Computed values

[DFT-r2SCAN] VPd14Al in P4/mmm, #123: magnitude of CQ(Al) = 1.35 MHz, highest NQR transition frequency for Al = 0.405 MHz